crystal; system; method; remark; ε_∞,⊥; ε_∞ parallel to c
(Be, Hf)-codoped w-GaN with Be on 16.7% and Hf on 16.7% of cation sites; unstressed, disorder represented by a single Ga32Be8Hf8N48 quasirandom cell; PBEsol; the same calculation in r2SCAN+rVV10 missed its lab check; 6.25; 6.48
wurtzite GaN with Ca on 8.33% of the cation sites and Nb on 4.17% of the cation sites; stress-free, one quasi-random Ga42Ca4Nb2N48 cell; LDA; the same calculation in r2SCAN+rVV10 missed its lab check; 6.01; 6.19